{"formula": "a Si dangling bond (backed by three C) near the interface of SiO2 on the polar faces of 4H-SiC (model 3)", "case": "0.6 Å into the 4H-SiC from interface 1, the Si face, (0001), of 4H-SiC against SiO2, total charge 0, reaction: Si• + H2O → Si-OH + H", "xc": "r2SCAN+rVV10", "remark": "one path at one site in one model; the released atom ends up bonded, not free; the top is that of the reactants' approach, before the bond breaks; not checked against measurements", "E_TS − E(DB⁰) − E(H2O, gas) [eV]": -0.26}